First-principles data

Compound  Symmetry  Method  Volume [Å3/atom]
Ba<sub>2</sub>Bi<sub>2</sub>O<sub>7</sub>  Imma  r2SCAN+D3(BJ)  16.3